Calculations on Ag₃Co₂CuSn₂ in #38 with r²SCAN yield a near-E_F spin polarization of -29.72 % and a largest single-site spin moment (m_max) of 1.678 Bohr magnetons.